Within PBEsol, trigonal ScInGaN₃ (P3m1) is found to have a θD from the mean sound velocity of 585.0 K.